DFT results

r²SCAN+rVV10 run on NaScGeTe3 [P21/m] finished: formation energy = -0.92 eV per atom